DFT results

B2GP-PLYP-D3(BJ)//ωB97X-D3(BJ) run on H atom elimination from ZrH3 upon gas-phase electron capture to leave the ZrH2⁻ anion (remark: not checked against measurements; spin-contaminated) finished: thermochemical threshold energy at 0 K = 2.47 eV
B2GP-PLYP-D3(BJ)//ωB97X-D3(BJ) run on gas-phase dissociative electron attachment e⁻ + MoCpMe(CO) → MoCp(CO) + CH3⁻ (remark: not checked against measurements; a ground state's spin is unsure; spin-contaminated) finished: thermochemical threshold energy at 0 K = 2.36 eV
B2GP-PLYP-D3(BJ)//ωB97X-D3(BJ) run on gas-phase dissociative electron attachment e⁻ + Ta(O)H(OiPr)2 → TaH(OiPr)2 + O⁻ (remark: not checked against measurements; a ground state's spin is unsure) finished: thermochemical threshold energy at 0 K = 7.24 eV
ωB97M-V//ωB97X-D3(BJ) run on gas-phase dissociative ionization e⁻ + Si(nPr)Cl2 → Si(nPr)Cl⁺ + Cl + 2 e⁻ (remark: not checked against measurements) finished: thermochemical threshold energy at 0 K = 11.47 eV
B2GP-PLYP-D3(BJ)//ωB97X-D3(BJ) run on the gas-phase dissociative ionization e⁻ + Ir(iPr-amd)(CO) → Ir(iPr-amd) + CO⁺ + 2 e⁻, iPr-amd: N,N'-diisopropylacetamidinato (remark: not checked against measurements) finished: thermochemical threshold energy at 0 K = 17.41 eV
B2GP-PLYP-D3(BJ)//ωB97X-D3(BJ) run on gas-phase ion-pair formation e⁻ + IrCp(CO)(NH3) → IrCp(NH3)⁻ (rearranged) + CO⁺ + e⁻ (remark: not checked against measurements; spin-contaminated) finished: thermochemical threshold energy at 0 K = 17.06 eV
ωB97M-V//ωB97X-D3(BJ) run on gas-phase ion-pair formation e⁻ + Zr(OMe)4 → Zr(OMe)3⁺ + OCH3⁻ + e⁻ (remark: not checked against measurements) finished: thermochemical threshold energy at 0 K = 9.23 eV
ωB97M-V//ωB97X-D3(BJ) run on SiH(SiH3)2 + H⁻ channel of DEA to gaseous Si3H8 (remark: not checked against measurements) finished: thermochemical threshold energy at 0 K = 2.92 eV
CCSD(T)//ωB97X-D3(BJ) run on dipolar dissociation (DD) channel e⁻ + COS → S⁻ + [CO]⁺ + e⁻ (gas phase) (remark: not checked against measurements) finished: thermochemical threshold energy at 0 K = 15.03 eV
B2GP-PLYP-D3(BJ)//ωB97X-D3(BJ) run on gas-phase dissociative ionization e⁻ + ZnCpCl → ZnCp + Cl⁺ + 2 e⁻ (remark: not checked against measurements) finished: thermochemical threshold energy at 0 K = 17.18 eV
r²SCAN-D4//ωB97X-D3(BJ) run on the gas-phase dissociative ionization e⁻ + HfCl3(NCO) → HfCl2(NCO) + Cl⁺ + 2 e⁻ (remark: not checked against measurements) finished: thermochemical threshold energy at 0 K = 18.31 eV
CCSD(T)//ωB97X-D3(BJ) run on gas-phase ion-pair formation e⁻ + Se(vinyl)Cl → Se(vinyl)⁺ (rearranged) + Cl⁻ + e⁻ (remark: not checked against measurements; a ground state's spin is unsure) finished: thermochemical threshold energy at 0 K = 7.44 eV